First-principles data

[SevenNet-l3i5 (machine-learned potential)] diamond-cubic germanium: K0 = 60 GPa; vs observed: bulk modulus 75.2 GPa (single crystal, 298 K, from single-crystal stiffnesses)
[SevenNet-l3i5+D3(BJ) (machine-learned potential)] Li2TaNbO6 (R-3): K0 = 142 GPa
[SevenNet-0 (machine-learned potential)] Na₂TaNbO₆ (P4/mmm): K0 = 187 GPa
[SevenNet-l3i5 (machine-learned potential)] La₃RuAl₂O₉ (P4/mmm): K0 = 187 GPa